Mn2Fe5Ni3 (P2/m) by DFT-PBEsol (remark: doubtful) → magnetic moment 0.89 μB/atom